ScTiSbO6 in P-31c, W on Sb's site, in the growth that favours it most by r2SCAN with HSE06 band edges → defect formation energy ΔH_D,q (q = +1, E_F = E_V) -3.03 eV, defect formation energy ΔH_D,q (q = 0, E_F = E_V) 0.58 eV, defect formation energy ΔH_D,q (q = -1, E_F = E_V) 4.38 eV
Ca₂Ba₃Si₂N₆ in C2/c, monoclinic, Ba on the Ca site, in the growth that favours it most by r2SCAN with HSE06 band edges → ΔH_f (E_F = E_VBM + E_g/2) 0.33 eV
Rh₆NiW in C2/m, monoclinic by r2SCAN + SOC → orbital magnetic moment of nickel with spins along [1 0 −0.28] 0.058 μB, orbital magnetic moment of nickel with spins along the b axis 0.049 μB
anti-K2NiF4-type Ba₄Sb₂O, CB electrons by r2SCAN + SOC (remark: The undoped crystal's own electrons and holes change the coefficient by 10 μV/K or more up to 10¹⁸ per cm³ at 900 K, and the second set's often at heavier doping and lower temperature too. Those values hang on the gap, and on giving electrons and holes the same relaxation time. r2SCAN usually makes a gap too narrow. HSE06 gives these bands a gap of 0.95 eV) → maximum PF/τ at 900 K with a Seebeck coefficient of at least 100 μV/K in magnitude 15 ×10¹⁰ W/(m K² s)
spinel Ge₃N₄, CB electrons by HSE06 + SOC → Seebeck coefficient S at T = 900 K and doping concentration 1e+18 cm⁻³ -613 μV K⁻¹, Seebeck coefficient S at T = 900 K and doping concentration 1e+19 cm⁻³ -416 μV K⁻¹, Seebeck coefficient S at T = 900 K and doping concentration 1e+20 cm⁻³ -226 μV K⁻¹, Seebeck coefficient S at T = 900 K and doping concentration 1e+21 cm⁻³ -80 μV K⁻¹
SrCaNF in R3m, F vacancy, in the growth that favours it most by r2SCAN with HSE06 band edges → ΔH_f (E_F = E_VBM + E_g/2) 0.30 eV
Pm-3m Sr3BiN(110) on Pnma Sb2S3(101) by r2SCAN+rVV10 → interface dipole -2.39 eV
Ga4SbAs3 in P-43m, interstitial H, in the growth that favours it most by r2SCAN+rVV10 with HSE06 band edges (remark: further charges may be stable) → ΔH_f (E_F = E_VBM + E_g/2) 1.95 eV
Sr4ZnSn in P-1 by r2SCAN → ⟨V_Bader⟩(Sr) 29.6 Å3, ⟨V_Bader⟩(Zn) 50.1 Å3, ⟨V_Bader⟩(Sn) 70.8 Å3
Ni2Rh3Ir2 in P-1 by r2SCAN → magnitude of C_Q(Ir) 60.8 MHz, highest-frequency Ir NQR line 30.6 MHz
Ir₂FeTa in P4/mmm, tetragonal, 193Ir nuclear gamma resonance (NGR) spectrum by r2SCAN → QS(Ir) 2.20 mm/s, electric field gradient V_zz at Ir 14.1 ×10²¹ V/m², quadrupole asymmetry parameter for iridium 0.29
NbVC2 in R-3m by r2SCAN → avg. spin mag. moment per V (own + induced) 0.35 μB